DFT results

Compound, Space group, Method, Result
C9H8MgN2O6, "Cc, no. 9", r²SCAN+rVV10, effective mass of holes at 10° to the c-axis 3.3 m₀; hole effective mass m_h* at 10° from the (100) normal 7.2 m₀
SrBiAuTe3, "P21/m, no. 11", r²SCAN+rVV10, C11 41.6 GPa; C12 24.7 GPa; C13 34.7 GPa; C22 76.4 GPa; C23 28.0 GPa; C33 48.8 GPa
Y2Al3, Fdd2, r²SCAN, Fermi-level DOS projected onto Y 4d orbitals (per eV per Y atom) 1.16; Fermi-level DOS projected onto Al 3p orbitals (per eV per Al atom) 0.32
TlP3O9, "Cc, no. 9", r²SCAN, thallium electric field gradient (V_zz) 7.83 ×10²¹ V/m²; electric field gradient asymmetry η at the thallium nucleus 0.84
ordered Mg0.5Cd0.5Cr2O4, "F-43m, no. 216", r²SCAN+U shifted to the HSE06 gap, static index of refraction (electronic only) 2.03; clamped-ion dielectric permittivity ε(∞) 4.13; RI at 589 nm 2.08; Abbe number 31; photon energy at which the direct absorption coefficient reaches 1 μm⁻¹ 4.41 eV; calculated offset of the absorption onset above the band gap 0.07 eV
NiRh2Te4, "Fd-3m, no. 227", r²SCAN, interband imaginary permittivity ε″ at 0.5 eV 83; interband imaginary permittivity ε″ at 0.75 eV 54; interband imaginary permittivity ε″ at 1 eV 17; interband imaginary permittivity ε″ at 1.25 eV 22; interband imaginary permittivity ε″ at 1.5 eV 22; interband imaginary permittivity ε″ at 2 eV 21
TiTa2Mn3, "P4/mmm, no. 123", r²SCAN, interband imaginary permittivity ε″ at 0.5 eV 30; interband imaginary permittivity ε″ at 0.75 eV 18; interband imaginary permittivity ε″ at 1 eV 13; interband imaginary permittivity ε″ at 1.25 eV 14; interband imaginary permittivity ε″ at 1.5 eV 20; interband imaginary permittivity ε″ at 2 eV 29
Co3Mn(PO4)4, Pm, r²SCAN+U, C11 136 GPa; C12 0.4 GPa; C13 70.0 GPa; C22 129 GPa; C23 5.6 GPa; C33 162 GPa